Calculated properties

We ran DFT-r2SCAN on orthorhombic WNi2 (space group Immm) ((001) biaxial strain, ε = +1%) (remark: without LO-TO splitting) and found that its highest optical phonon frequency at Γ is 270 cm-1.

We ran SevenNet-0 (machine-learned potential) on hexagonal KBC (space group P6_3/mmc) (remark: doubtful: it relaxed to a cell whose proportions differ from the given one's by over 8%) and found that its formation energy from the elements is 0.23 eV atom⁻¹.